DFT results

La4N5Y (I4), holes in the valence band by HSE06 with spin–orbit coupling -> maximum PF/τ at 300 K 17 ×10¹⁰ W/(m K² s), maximum PF/τ at 600 K 42 ×10¹⁰ W/(m K² s), maximum PF/τ at 900 K 68 ×10¹⁰ W/(m K² s)
MgSb4Te7 (P-3m1), mobile electrons by r2SCAN with spin–orbit coupling (remark: The undoped crystal's own electrons and holes change the coefficient by 10 μV/K or more up to 10¹⁸ per cm³ at 300 K, up to 10¹⁹ at 600 K and up to 10¹⁹ at 900 K, and the second set's often at heavier doping and lower temperature too. Those values hang on the gap, and on giving electrons and holes the same relaxation time. r2SCAN can close a real gap. HSE06 gives these bands a gap of 0.12 eV) -> peak thermoelectric power factor per relaxation time at 300 K for a thermopower magnitude of 100 μV/K or more 1.3 ×10¹⁰ W/(m K² s)
CaGe2 (P-3m1), holes in the valence band by HSE06 with spin–orbit coupling -> maximum PF/τ at 600 K 2.2 ×10¹⁰ W/(m K² s), maximum PF/τ at 900 K 3.2 ×10¹⁰ W/(m K² s)
O4PRbSr (Pnma), holes in the valence band by HSE06 with spin–orbit coupling -> maximum PF/τ at 900 K 18 ×10¹⁰ W/(m K² s)
trigonal BaSi2, mobile electrons by HSE06 with spin–orbit coupling -> maximum PF/τ at 300 K 0.64 ×10¹⁰ W/(m K² s), maximum PF/τ at 600 K 2.3 ×10¹⁰ W/(m K² s), maximum PF/τ at 900 K 4.9 ×10¹⁰ W/(m K² s)
RhScSi2 (Pnma), holes in the valence band by HSE06 with spin–orbit coupling -> maximum PF/τ at 600 K 0.50 ×10¹⁰ W/(m K² s)
Bi4GeSe7 (P-3m1), holes in the valence band by HSE06 with spin–orbit coupling -> maximum PF/τ at 300 K 17 ×10¹⁰ W/(m K² s), maximum PF/τ at 600 K 31 ×10¹⁰ W/(m K² s), maximum PF/τ at 900 K 39 ×10¹⁰ W/(m K² s)
AlC2Ta3 (P63/mmc), mobile electrons by HSE06 with spin–orbit coupling -> maximum PF/τ at 300 K 15 ×10¹⁰ W/(m K² s), maximum PF/τ at 600 K 44 ×10¹⁰ W/(m K² s), maximum PF/τ at 900 K 63 ×10¹⁰ W/(m K² s)